Hf3ZrC4 (space group Pm-3m, No. 221) by r2SCAN+rVV10 (remark: doubtful: it includes the strain energy of another functional's geometry) -> formation energy referenced to the Fm-3m phases of ZrC and HfC 4.511 meV atom⁻¹